Calculated properties

| compound | space group | case | functional | result |
|---|---|---|---|---|
| HfZr2TiO8 | No. 6 | +3.6% uniaxial strain along [100] | PBE | electron effective mass 1.21 m_0 |
| Ag2Ge2O3 | No. 166 | at 1.5 GPa | HSE06@PBE | computed band gap 2.09 eV |
| ordered InP0.5As0.5 | No. 115 | - | r2SCAN | G_VRH 32.13 GPa; E_VRH 82.47 GPa; second-order elastic constant C11 113.8 GPa; second-order elastic constant C12 27.17 GPa; second-order elastic constant C13 49.46 GPa |
| ordered Ga0.5In0.5N | No. 156 | - | PBEsol | min. optical phonon freq. at Γ (imag. as negative) 104.5 1/cm |
| PbGe3Se4 | Pm | -1.5% biaxial strain in the (001) plane | rev-vdW-DF2 | electron effective mass 0.22 m_0 |
| InGaPAs | Pmm2 | +1.2% uniaxial strain along [010] | PBE | average volume per atom 25.2 Å³ per atom |
| Ca2O | No. 166 | on the lattice of Ca2N | PBE+D3(BJ) | min. optical phonon freq. at Γ (imag. as negative) 97.77 1/cm |
| K2CoSe2 | No. 72 | spins ferromagnetic | RPBE | total magnetic moment per atom 0.60 μB/atom |
| LiBiO2 | No. 99 | +3% biaxial strain in the (100) plane | PBE+D3(BJ) | min. optical phonon freq. at Γ (imag. as negative) 210.5 1/cm; direction-averaged optical dielectric constant 6.300; direction-averaged n(0) 2.510 |
| W2S3Se | Imm2 | - | r2SCAN+D3(BJ) | computed lowest direct bandgap 1.423 eV |
| Au3TaSe2Te2 | Cmm2 | - | PBE+SOC | electron effective mass 0.25 m_0 |
| Mg3GdP2As | P63/mmc | - | PBE+U | maximum site-projected spin moment 6.880 Bohr magnetons |